Simulation summary

formula	case	functional	remark	result
amorphous Si3N4 with 4.3 NH2 and 4.3 NH per nm²	reaction N-H* + Ru(EtCp)(dmpd) → N-Ru(dmpd)* + EtCpH (Ru(EtCp)(dmpd) = (2,4-dimethylpentadienyl)(ethylcyclopentadienyl)ruthenium) at a full inhibitor layer of acetic acid (bound by AcOH + NH2* → C2H3O2* + NH3; 4.3 per nm²), 1.16 nm² cell	r2SCAN+rVV10	a spectator ligand has slipped on or left its metal; one patch of a glass that a learned potential made; the slab has a lower form	QTAIM charge of the reacting N atom at the transition state -2.10 e; QTAIM charge of the reacting H atom at the transition state -0.01 e; QTAIM charge of the reacting Ru atom at the transition state 0.93 e; QTAIM charge of the reacting C atom at the transition state -0.09 e
GaN(0001), with three Cl for every four top Ga atoms	etch step *GaCl2 + HF(g) → *GaCl2-F + H (on 1 N) (HF splitting its H-F bond), 1.05 nm² supercell	r2SCAN+rVV10	the polar slab has an unscreened field; the saddle covers only a later part of the step	Bader atomic charge of the reacting nitrogen atom in the transition-state structure -1.69 e; Bader atomic charge of the reacting gallium atom in the transition-state structure 1.77 e; Bader atomic charge of the reacting fluorine atom in the transition-state structure -0.72 e; Bader atomic charge of the reacting hydrogen atom in the transition-state structure 0.59 e